Formula, Symmetry, Case, Method, Result
LiIn2SbS2, I-4m2, "gap: HSE06, wavelength: 589, thickness: 500", DFT (r2SCAN), calculated Kane energy at the minimum direct band gap 2.32 eV
LiInP₂Se₆, P3̄1c, -, r2SCAN+rVV10, calculated Kane energy at the minimum direct band gap 0.00 eV
Ra₂TiSnO₆, P6₃mc, -, DFT (r2SCAN), calculated Kane energy at the minimum direct band gap 0.00 eV
SiSe2, I-42d, "gap: HSE06, wavelength: 589, thickness: 500", r2SCAN+rVV10, calculated Kane energy at the minimum direct band gap 0.00 eV
LaNbN₂S, P4mm, "gap: HSE06, wavelength: 589, thickness: 500", DFT-PBE, calculated Kane energy at the minimum direct band gap 0.00 eV
wurtzite-derived Mg2SbN3, Cmc21, "gap: HSE06, wavelength: 589, thickness: 500", r2SCAN+rVV10, calculated Kane energy at the minimum direct band gap 0.60 eV
Zn₂P₂S₆, C2/m, -, r2SCAN+rVV10, calculated Kane energy at the minimum direct band gap 0.20 eV
Li₄SrAs₂, R3̄m, -, DFT (r2SCAN), calculated Kane energy at the minimum direct band gap 1.56 eV
Mg₂ZnBN₃, P6̄m2, -, r2SCAN+rVV10, calculated Kane energy at the minimum direct band gap 2.35 eV
MgIn2Te4, P-42m, -, DFT (r2SCAN), calculated Kane energy at the minimum direct band gap 3.82 eV; calculated energy of the absorption threshold above the fundamental gap 0.21 eV
La₆PtBr₁₀, P1̄, -, r2SCAN+rVV10, calculated Kane energy at the minimum direct band gap 0.13 eV
Na4CaP2, R-3m, -, r2SCAN+rVV10, calculated Kane energy at the minimum direct band gap 3.20 eV; calculated energy of the absorption threshold above the fundamental gap 0.13 eV
ZnZrN2, R-3m, -, r2SCAN+D4, calculated Kane energy at the minimum direct band gap 1.50 eV; calculated energy of the absorption threshold above the fundamental gap 0.10 eV
Hg₂Sb₄O₅Br₄, P2₁/c, -, DFT (r2SCAN), calculated Kane energy at the minimum direct band gap 0.06 eV
beta-TeO2, Pbca, -, DFT (r2SCAN), calculated Kane energy at the minimum direct band gap 0.00 eV
cubic BAs, F-43m, "gap: HSE06, wavelength: 589, thickness: 500", DFT (r2SCAN), calculated Kane energy at the minimum direct band gap 12.69 eV
Na₂Ni₃S₄, Fmmm, "gap: HSE06, wavelength: 589, thickness: 500", DFT (r2SCAN), calculated Kane energy at the minimum direct band gap 0.00 eV
Ba₂SbO₄, C2/m, "gap: HSE06, wavelength: 589, thickness: 500", DFT (r2SCAN), calculated Kane energy at the minimum direct band gap 1.52 eV
CaHfS3, Cmcm, "gap: HSE06, wavelength: 589, thickness: 500", DFT-PBEsol, calculated Kane energy at the minimum direct band gap 0.00 eV
WB₂O₆, Cm, "gap: HSE06, wavelength: 589, thickness: 500", DFT (r2SCAN), calculated Kane energy at the minimum direct band gap 0.07 eV
HfTi₂Se₂S₄, Cm, -, r2SCAN+D4, calculated Kane energy at the minimum direct band gap 0.10 eV
LaInO2, R-3m, -, DFT (r2SCAN), calculated Kane energy at the minimum direct band gap 1.58 eV
MoSi₂P₄, P6₃/mmc, -, r2SCAN+rVV10, calculated Kane energy at the minimum direct band gap 1.95 eV
RbInI2, P4/mmm, -, r2SCAN+rVV10, calculated Kane energy at the minimum direct band gap 1.60 eV; calculated energy of the absorption threshold above the fundamental gap 0.73 eV
Hg₃Ta₂O₂F₈, C2/m, -, r2SCAN+rVV10, calculated Kane energy at the minimum direct band gap 4.99 eV
Hg4SbCl5, P1, -, r2SCAN+rVV10, calculated Kane energy at the minimum direct band gap 3.90 eV
KAg₃O₂, Fd3̄m, -, DFT (r2SCAN), calculated Kane energy at the minimum direct band gap 0.00 eV
RbAu, Cmcm, -, r2SCAN+rVV10, calculated Kane energy at the minimum direct band gap 0.93 eV; calculated energy of the absorption threshold above the fundamental gap 0.04 eV
RbCuSe, P6₃/mmc, -, r2SCAN+rVV10, calculated Kane energy at the minimum direct band gap 3.33 eV
Al3AsSe3, Cm, -, r2SCAN+rVV10, calculated Kane energy at the minimum direct band gap 0.01 eV
BaGa₂AsH₂, Cm, -, DFT (r2SCAN), calculated Kane energy at the minimum direct band gap 5.77 eV; calculated energy of the absorption threshold above the fundamental gap 0.05 eV
Ge2SbTe3Cl, R3m, -, r2SCAN+rVV10, calculated Kane energy at the minimum direct band gap 4.79 eV